Calculated properties

| formula | space group | functional | remark | mean electron effective mass [electron masses] |
|---|---|---|---|---|
| monoclinic Mg₂BeTe₃ | Cc, monoclinic | r²SCAN | - | 0.37 |
| cubic Rb₃NbSe₄ | I4̄3m, cubic | HSE | - | 0.90 |
| triclinic KScIn₂I₅Cl | P1, triclinic | r²SCAN | doubtful | 2.63 |
| Al2AsSb | Pmn21 | WC | - | 0.34 |
| tetragonal CsK₂AsO₄ | I4̄2m, tetragonal | r²SCAN | - | 0.44 |
| Co4P4SeS3 | R3 | LDA+U | - | 2.57 |
| tetragonal BeCdSi₂P₄ | I4̄, tetragonal | TASK | - | 0.35 |
| cubic NaAg₃TiS₄ | P4̄3m, cubic | DFT-LDA | - | 0.54 |
| cubic Ca₄Sc₆O₁₃ | I4̄3m, cubic | DFT-LDA | - | 0.56 |
| TeSe3O8 | C2 | MS-B86bl | - | 1.07 |
| monoclinic ordered BeZn₂STe₀.₅Se₁.₅ | C2, monoclinic | MGGAC | - | 0.27 |
| rhombohedral ScAs₃S₆ | R3m, rhombohedral | SCAN | - | 0.24 |
| rhombohedral Ba₂AsI | R3̄m, rhombohedral | SG4 | - | 0.42 |
| tetragonal Sr₄Cl₃FAt₄ | I4̄2m, tetragonal | r2SCAN+D3(BJ) | - | 0.27 |
| orthorhombic GaAl₂P₂N | Imm2, orthorhombic | GGA-PBEsol | - | 0.21 |
| triclinic BeAg₂HfTe₃Se | P1, triclinic | HSE | - | 0.60 |
| Sr3Ta2O8 | R-3m | GGA-PBEsol | - | 0.42 |
| orthorhombic ordered Ga₀.₇₅Al₀.₂₅As₀.₇₅Sb₀.₂₅ | Amm2, orthorhombic | AK13 | - | 0.14 |
| monoclinic BeCdHgS₃ | Cm, monoclinic | r²SCAN | - | 0.19 |
| rhombohedral LaAlPAs | R3m, rhombohedral | r2SCAN+D3(BJ)-ATM | - | 0.94 |
| rhombohedral In₂Al₅P₃As₄ | R3m, rhombohedral | HSE | - | 0.33 |
| α-KHF₂ | - | GGA-PBEsol | - | 0.56 |
| Bi2In2S3O3 | P1 | r2SCAN+D3(BJ) | - | 0.47 |
| tetragonal ordered Mg₀.₄Zn₀.₆S₀.₈Se₀.₂ | I4̄m2, tetragonal | vdW-DF2 | - | 0.18 |